Simulation summary

monoclinic HfO$_{2}$, Be at the Hf position (BeHf), spin state with total moment 0 μB for defect charge 0 and 1 μB for defect charge -1, metastable form of the defect at charge -1 by HSE06 + one-dimensional multiphonon theory (remark: it has rearranged away from the named sites; the same atoms are lower as another defect; one charge is never the lowest (negative U); the carrier changes its orbital on the way; one vibration describes it poorly; the host also self-traps holes; other routes probably dominate; such values missed their lab check badly, and real capture can be far faster) → direct non-radiative multiphonon capture cross-section for holes at 300 K, defect initially in charge state -1 1.1e-23 cm², direct non-radiative multiphonon capture cross-section for holes at 450 K, defect initially in charge state -1 4.2e-21 cm², nonradiative hole capture coefficient at 300 K, direct multiphonon emission, for a centre initially in charge state -1 7.3e-17 cm³/s, activation energy of the hole capture cross section near 300 K for charge state -1 0.45 eV